| crystal | symmetry | case | method | result |
|---|---|---|---|---|
| W₂VSi₂Ge | Cmmm | cell parameters taken from Ti₂VSi₂Ge | r²SCAN | density of states within about 0.2 eV of the Fermi level 0.632 states/eV per atom; Drude plasma energy (mean over directions) 6.814 eV; resistivity times mean free path, ρλ (mean over directions) 6.946 10⁻¹⁶ Ω m² |
| CaAuInGa | C2/m | pressure: 4.5 GPa | HSE06 | density of states within about 0.2 eV of the Fermi level 0.235 states/eV per atom |